At the a mean-field microkinetic model on rev-vdW-DF2 (worse than guessing on published processes) level, thermal ALD of Ru on the Ru(0001) surface from alternating pulses of [RuCl2(CO)3]2 and Si2H6 (doses: 10 Pa for 2 s then 100 Pa for 10 s, with 5 s purges) (remark: this model missed its lab check; the model has no sink for the precursor's carbon, so any that stays limits growth; some by-products' volatility is assumed; rests on which adsorbates are assumed to crowd each other; the film may be impure; by-products leave only because the model's crowding weakens their binding) shows a lowest temperature of the ALD window (scanned from 50 to 400 °C) of 150 °C.